First-principles data

[HSE06 on r²SCAN geometries] amorphous InGaZnO4 (cooled at 3 K/ps), O atom (bonded to 2 In and 1 Ga; to 2 In, 1 Ga and 1 Zn without the defect; 2.69 Å from the defect) at an O vacancy holding one H (charge +1; as H on metal; the missing O was bonded to 3 In; nearest metals In at 1.9 Å, In at 2.2 Å, In at 2.3 Å, Ga at 2.9 Å and Ga at 3.5 Å) (remark: such values missed their lab check; a learned potential made the glass): C_Q(¹⁷O) = 4.26 MHz